Simulation summary

hybrid DFT (HSE06) gives Mg on In's site next to a vacancy of In in bixbyite In2O3 (Ia-3) (charge 0, spin 1, on the In site with 6 O at a mean 2.18 Å and the In site with 6 O at a mean 2.19 Å, about C1 symmetry, nucleus: In with 5 O at 2.08 to 2.18 Å, 3.62 Å from the atom with the most spin) (remark: the isotropic part lacks core polarization) an indium-115 isotropic HFC constant of -8.32 MHz and a b(¹¹⁵In) (A∥ = a + 2b) of 0.77 MHz.